SrGe3S4 (Pm) by r2SCAN -> ε∞ (r2SCAN) 10.12
Ga2SiS (I-42d) by r2SCAN -> ε∞ (r2SCAN) 10.20
AgCu2TaSe4 (P-42m) by r2SCAN -> ε∞ (r2SCAN) 6.00
TlCu7Ga8O16 (P1) by r2SCAN -> ε∞ (r2SCAN) 4.99
CuGa3As2Te2 (P-4m2) by r2SCAN -> ε∞ (r2SCAN) 12.58
NdAsO4 (neodymium arsenate) (P21/c) by r2SCAN -> ε∞ (r2SCAN) 3.57
Ba3ScBi3 (Cmce) by r2SCAN -> ε∞ (r2SCAN) 9.19
RhI3 (C2/m) by r2SCAN -> ε∞ (r2SCAN) 8.09
tetragonal barium yttrium tantalate by r2SCAN -> ε∞ (r2SCAN) 4.26
KNa3Li12Si4O16 (I4/m) by r2SCAN -> ε∞ (r2SCAN) 2.53
CaSi7P10 (P1) by r2SCAN -> ε∞ (r2SCAN) 10.23
tetradymite (Bi14Te13S8) (R-3) by r2SCAN -> ε∞ (r2SCAN) 17.58
Ra5Nb4O15 (P-3m1) by r2SCAN -> ε∞ (r2SCAN) 4.61
Cd5TeSe4 (I-4) by r2SCAN -> ε∞ (r2SCAN) 6.77
Ba3V4O13 (C2/c) by r2SCAN -> ε∞ (r2SCAN) 3.32
Sb4Te3S3 (Pmc21) by r2SCAN -> ε∞ (r2SCAN) 17.89
Y(SH)2Cl (P21/m) by r2SCAN -> ε∞ (r2SCAN) 4.06
CdInPS (R3m) by r2SCAN -> ε∞ (r2SCAN) 7.39
AgZn3InS5 (P1) by r2SCAN -> ε∞ (r2SCAN) 5.78
In2GeSe2 (P-3m1) by r2SCAN -> ε∞ (r2SCAN) 8.51
defect chalcopyrite cadmium gallium telluride by r2SCAN -> ε∞ (r2SCAN) 8.99
Ge3As2P (C2/m) by r2SCAN -> ε∞ (r2SCAN) 10.28
MgIn2SnN4 (I-42m) by r2SCAN -> ε∞ (r2SCAN) 7.05
m-zirconium dioxide by r2SCAN -> ε∞ (r2SCAN) 4.85 [measured: ZrO2 (phase not stated): electronic permittivity 4.8 (from refractive index squared)]